Simulation summary

Calculations on rhombohedral FePd intermetallic (R-3m) with r²SCAN yield a density of states within about 0.4 eV of the Fermi level of 0.823 states/eV per atom, a spin polarisation near the Fermi level of -66.75 % and a largest spin moment on one atom of 3.234 μB. Measurements on FePd (CuAuI type, P4/mmm) find an ordered moment of 2.85 μB (for Fe).
Calculations on a trigonal InGa2PAs2(11-20) slab (P3m1) (film 8.1 angstroms in thickness) with r²SCAN yield an electron affinity of 3.9 eV.
With PBE, we obtain for an As-on-Si substitution (next to 3 Si and 1 Sn) in rhombohedral tin silicide SnSi3 (R3m) (biaxial ε_∥ = +3% in (0001) ({111} in cubic indices), 1/21 substitution) (remark: doubtful: it includes the strain energy of another functional's geometry) a substitution energy of 0.2 eV.
With rev-vdW-DF2, we obtain for WMoO6 (Amm2) a volume of 13 Å³/atom.